Calculated properties

| crystal | symmetry | system | functional | remark | result |
|---|---|---|---|---|---|
| monoclinic ZrO<sub>2</sub> | - | vacant O site paired with a Ga-on-Zr substitution, charge +2, spin 1/2, on the O site with 3 Zr at a mean 2.09 Å, about C1 symmetry, nucleus: O with 1 Ga at 1.92 Å and 2 Zr at 2.07 to 2.20 Å, 2.57 Å from the atom with the most spin | HSE | - | isotropic ¹⁷O HFCC -16.1 MHz; axial component of the ¹⁷O hyperfine tensor, (A∥ − A<sub>iso</sub>)/2 -12.0 MHz; ¹⁷O NQCC -3.40 MHz; EFG asymmetry parameter η 0.47; ∫(ρ↑ − ρ↓) dV over the atom's Voronoi cell 0.068 electrons; s-orbital spin population in the atom's PAW sphere 0.003 electrons |
| rock-salt MgO | - | Pd-on-Mg substitution, charge +1, spin 1/2, about D4h symmetry, nucleus: O with 1 Pd at 2.05 Å and 5 Mg at 2.12 to 2.19 Å, 2.05 Å from the atom with the most spin, mean of 4 alike | PBEsol on HSE06 geometries | - | isotropic ¹⁷O HFCC -12.3 MHz; axial component of the ¹⁷O hyperfine tensor, (A∥ − A<sub>iso</sub>)/2 -4.19 MHz; ¹⁷O NQCC -5.86 MHz; ∫(ρ↑ − ρ↓) dV over the atom's Voronoi cell 0.021 electrons |
| monoclinic HfO2 | P21/c | Os on Hf's site, charge +2, spin 1, about C1 symmetry, nucleus: O with 1 Os at 1.93 Å and 2 Hf at 2.17 to 2.19 Å, 1.93 Å from the atom with the most spin | PBEsol on HSE06 geometries | - | isotropic ¹⁷O HFCC -2.66 MHz; axial component of the ¹⁷O hyperfine tensor, (A∥ − A<sub>iso</sub>)/2 -10.4 MHz; ¹⁷O NQCC -5.38 MHz; ∫(ρ↑ − ρ↓) dV over the atom's Voronoi cell 0.196 electrons |
| cubic Y2O3 | Ia-3 | vacancy of O next to a vacancy of Y, charge 0, spin 1/2, on the Y site with 6 O at a mean 2.28 Å, about C1 symmetry, nucleus: O with 4 Y at 2.28 to 2.32 Å, 2.81 Å from the atom with the most spin | PBEsol on HSE06 geometries | this charge is never the stable one | isotropic ¹⁷O HFCC -10.4 MHz; axial component of the ¹⁷O hyperfine tensor, (A∥ − A<sub>iso</sub>)/2 -15.9 MHz; ¹⁷O NQCC 1.21 MHz; ∫(ρ↑ − ρ↓) dV over the atom's Voronoi cell 0.103 electrons |
| corundum (Al<sub>2</sub>O<sub>3</sub>) | - | vacant O site paired with a Ca-on-Al substitution, charge +2, spin 1/2, about C1 symmetry, nucleus: O with 3 Al at 1.84 to 1.91 Å and 1 Ca at 2.33 Å, 2.67 Å from the atom with the most spin | DD-PBE0 on HSE06 geometries | - | isotropic ¹⁷O HFCC -3.99 MHz; axial component of the ¹⁷O hyperfine tensor, (A∥ − A<sub>iso</sub>)/2 -3.91 MHz; ¹⁷O NQCC 2.85 MHz; ∫(ρ↑ − ρ↓) dV over the atom's Voronoi cell 0.019 electrons |
| hexagonal La<sub>2</sub>O<sub>3</sub> | P-3m1, no. 164 | Co-on-La substitution, charge +3, spin 5/2, about Cs symmetry, nucleus: O with 1 Co at 1.80 Å and 3 La at 2.59 to 2.75 Å, 1.8 Å from the atom with the most spin, mean of 2 alike | PBEsol on HSE06 geometries | a lower, rearranged state exists; not a gapped ground state in this method | isotropic ¹⁷O HFCC -9.79 MHz; axial component of the ¹⁷O hyperfine tensor, (A∥ − A<sub>iso</sub>)/2 2.04 MHz; ¹⁷O NQCC 1.92 MHz; ∫(ρ↑ − ρ↓) dV over the atom's Voronoi cell 0.454 electrons |
| HfZrO4 | Pc | F on O's site next to Ti on Hf's site, polar orthorhombic phase, Hf and Zr in alternate (001) planes, charge -1, spin 1, on the O site with 2 Hf and 1 Zr at a mean 2.11 Å, about C1 symmetry, nucleus: O with 1 Hf at 2.10 Å, 2 Zr at 2.13 to 2.18 Å and 1 Ti at 2.20 Å, 2.2 Å from the atom with the most spin | PBEsol on HSE06 geometries | - | isotropic ¹⁷O HFCC 1.81 MHz; axial component of the ¹⁷O hyperfine tensor, (A∥ − A<sub>iso</sub>)/2 -1.33 MHz; ∫(ρ↑ − ρ↓) dV over the atom's Voronoi cell 0.041 electrons |
| HfSiO<sub>4</sub> | I4<sub>1</sub>/amd, no. 141 | H interstitial defect paired with a La-on-Hf substitution, charge -1, spin 1/2, about C1 symmetry, nucleus: O with 1 Si at 1.64 Å and 2 Hf at 2.12 to 2.20 Å, 2.14 Å from the atom with the most spin | PBEsol on HSE06 geometries | this charge is never the stable one | isotropic ¹⁷O HFCC -24.5 MHz; axial component of the ¹⁷O hyperfine tensor, (A∥ − A<sub>iso</sub>)/2 -8.02 MHz; ¹⁷O NQCC 2.59 MHz; ∫(ρ↑ − ρ↓) dV over the atom's Voronoi cell 0.047 electrons |